Computed values

[r²SCAN+U] Co2V2O7 (cobalt pyrovanadate) (space group P21/c), (10-1) slab: adsorption energy of H on an anion = -0.45 eV
[r2SCAN] dolomite-type barium titanium borate (space group R-3), (10-14) slab: adsorption energy of H on an anion = 0.47 eV